{"formula": "Cu5Ir", "sg": "Cmmm", "xc": "PBEsol", "D_calc [g cm⁻³]": 11.87, "average nearest-neighbor distance ⟨dNN⟩ [Å]": 2.516, "lattice parameter a [Å]": 3.696, "unit cell dimension b [Å]": 10.61, "lattice constant c [Å]": 3.638, "⟨dNN⟩ (Cu site, 8-fold coordination) [Å]": 2.543}